Ta3Co5 [Cmmm, #65]; HSE; calculated E_gap 0.00 eV
In2TiN3 [Cmmm, #65]; r2SCAN-L; volume 11.9 A^3/atom
Na6PO5Br [F-43m, #216]; GGA-PBEsol; VRH Poisson's ratio 0.337; polycrystalline longitudinal sound velocity 4.918 km/s; shear sound speed (polycrystalline) 2.438 km/s; elastic-constant Debye temperature TD 323.1 K
Pb2NbIrO6 [Fm-3m, #225], on the lattice of Ba2NbIrO6; LDA (VWN); calculated E_gap 0.54 eV
CdIrF6 [R-3]; GGA-PBEsol; shear sound speed (polycrystalline) 1.483 km/s; elastic-constant Debye temperature TD 203.2 K
Mo2ReSnS8 [Pmm2, #25], Pmm2 order with 0% unlike pairs; r2SCAN+D3(BJ); density of states N(E) averaged over approximately EF ± 0.4 eV 0.094 states/eV per atom; energy relative to the Pmm2 ordering with 57% unlike pairs -80.83 meV/atom
Pt2NiTi3 [R3m, #160]; HSE; density of states N(E) averaged over approximately EF ± 0.2 eV 0.632 states/eV per atom
mercury chromite [I4_1/amd, #141], -2% biaxial strain in the (100) plane; HISS; magnetic moment 0.00 Bohr magnetons per atom
Rb2NiBrCl2I [Amm2]; r²SCAN; volume 35.2 A^3/atom
Fe5Mn3 [I4/mmm, #139]; GGA-PBEsol; bulk modulus K 248 GPa
Ge2Ga2Se5 [P-3m1, #164]; rev-vdW-DF2; formation energy per atom -0.34 eV atom⁻¹
Mg2Au2Ga [Immm, #71], +3% biaxial strain in the (010) plane, other dimensions held; GGA-PBEsol; calculated E_gap 0.00 eV
ScSn2TaO6 [Fm-3m]; SCAN; volume 13.2 A^3/atom
YRu2Cd3 [P6/mmm, #191]; GGA-PBEsol; volume 19.4 A^3/atom
CoAg [P2_1/m, #11]; PBEsol+SOC; density of states N(E) averaged over approximately EF ± 0.2 eV 0.970 states/eV per atom; largest on-site spin moment 1.712 μ_B; largest orbital moment magnitude on any atom 0.125 μ_B
VAu [Pm-3m]; WC (remark: doubtful: it includes the strain energy of another functional's geometry); total energy with respect to the P21/m structure 175.2 meV/atom